Computed values

Within DFT (r2SCAN), ordered Sr0.5Ca0.5AgF3 [#14] is found to have a computed min. direct gap of 2.76 eV.

Within DFT (r2SCAN), Sr3Zn2Si4 [#12] is found to have a Bader volume averaged over Sr sites of 19.7 Å³, a Bader volume averaged over Zn sites of 20.6 Å³ and a Bader volume averaged over Si sites of 27.5 Å³.